First-principles data

NbFeGe (space group P4/nmm, tetragonal)
functional: DFT-r2SCAN
volume: 15 Å³/atom

Ti8Cu3Te (space group C2/m, monoclinic)
functional: optB86b-vdW
volume: 16 Å³/atom

TiV4As3 (space group Pnma, orthorhombic)
functional: DFT-PBEsol
volume: 14 Å³/atom

RbBe(BF4)F2 (space group Pm, monoclinic)
functional: DFT-r2SCAN
volume: 17 Å³/atom

SrAgAuGe (space group Pmmn, orthorhombic)
functional: DFT-r2SCAN
volume: 23 Å³/atom

Ni2Sb2Te5 (space group R-3m, rhombohedral)
functional: r²SCAN+rVV10
volume: 26 Å³/atom

MoCu3 (space group P-1, triclinic)
functional: DFT-r2SCAN
volume: 13 Å³/atom

MnFeHfN3 (space group Pmm2, orthorhombic)
functional: DFT-r2SCAN
volume: 11 Å³/atom